Calculated properties

In<sub>2</sub>O<sub>3</sub> in the amorphous phase, metal atom (of those within 4 Å) whose 1s level changes most at interstitial H (charge +1)
functional: HSE06 ΔSCF on r²SCAN geometries
remark: not checked against measurements; a learned potential made the glass; some sites aren't minima in HSE06; some sites include a lasting rearrangement of the glass
In 3d ΔBE spread (1σ over the 16 selected sites that are In): 0.28 eV

non-crystalline In-Zn oxide of metal composition In:Zn = 1:1, metal with a share of the trapped electrons at an O vacancy holding one H (charge -1; with two electrons trapped on metals)
functional: LAK ΔSCF on r²SCAN geometries
remark: not checked against measurements; a learned potential made the glass; most sites may ionize in a larger cell; some sites aren't minima in HSE06; most sites are probably less stable than at charge +1
In 3d ΔBE spread (1σ over the 8 selected sites that are In): 0.25 eV

amorphous In-Ga-Zn oxide (In:Ga:Zn = 5:1:3), nearest metal to an H on metal at an O vacancy holding one H (charge +1)
functional: LAK ΔSCF on r²SCAN geometries
remark: not checked against measurements; a learned potential made the glass; some sites aren't minima in HSE06; some sites include a lasting rearrangement of the glass
In 3d ΔBE spread (1σ over the 6 selected sites that are In): 0.31 eV

amorphous phase of In-Ga-Zn-O with 10:1:1 cation stoichiometry, metal with a share of the trapped electrons at interstitial H (charge -1; with two electrons trapped on metals)
functional: HSE06 ΔSCF on r²SCAN geometries
remark: not checked against measurements; a learned potential made the glass; most sites may ionize in a larger cell; some sites aren't minima in HSE06; most sites include a lasting rearrangement of the glass; most sites are probably less stable than at charge +1
In 3d ΔBE spread (1σ over the 23 selected sites that are In): 0.26 eV